Calculated properties

GGA-PBEsol gives Y2MnCoPb2 (space group P-4m2) an enthalpy of formation of -0.2 eV per atom. r²SCAN predicts that ordered Ge$_{0.5}$Si$_2$Sn$_{0.5}$C$_2$ (space group #44) (remark: doubtful: it includes the strain energy of another functional's geometry) has an enthalpy of formation of 0.1 eV per atom. GGA-PBEsol predicts that GaFe$_2$Sb (space group #31) has an enthalpy of formation of 0.0 eV per atom. PET-OMat-S (machine-learned potential) predicts that AgCuIn4 (space group I422) has an enthalpy of formation of 0.0 eV per atom.